HSE06 gives O3-KCrS2 a net moment of 0.75 μB/atom.